DFT results

Task: estimate the r2SCAN result for a Zn atom (neighbours O at 1.89, 1.94, 1.95 and 1.99 Å; nearest metal Zn at 2.90 Å; 2.52 Å from the defect) at interstitial H (charge +1; as a hydroxyl; nearest metals In at 2.4 Å, Zn at 2.5 Å, Zn at 2.6 Å, In at 2.6 Å and Ga at 2.7 Å) in amorphous-phase InGaZnO₄ (remark: not checked against measurements; a learned potential made the glass; without the cell's charged background, about 0.2 eV higher per unit of positive charge; with the core hole its sign may differ).
Answer: Zn 1s binding energy shift without final-state effects, relative to the Zn average in the defect-free film 0.25 eV and Zn 1s BE shift (initial state only, same atom, defective minus pristine) 0.45 eV

Task: estimate the r2SCAN result for a Zn atom (neighbours O at 1.98, 2.00, 2.03 and 2.06 Å; nearest metal Zn at 2.81 Å; 2.42 Å from the defect) at interstitial H (charge +1; as a hydroxyl; nearest metals Zn at 2.4 Å, Zn at 2.4 Å, Zn at 2.4 Å, In at 2.5 Å and In at 2.7 Å) in amorphous indium zinc oxide with an atomic In:Zn ratio of 1:3 (remark: not checked against measurements; a learned potential made the glass; without the cell's charged background, about 0.2 eV higher per unit of positive charge; with the core hole its sign may differ).
Answer: Zn 1s binding energy shift without final-state effects, relative to the Zn average in the defect-free film 0.19 eV and Zn 1s BE shift (initial state only, same atom, defective minus pristine) 0.34 eV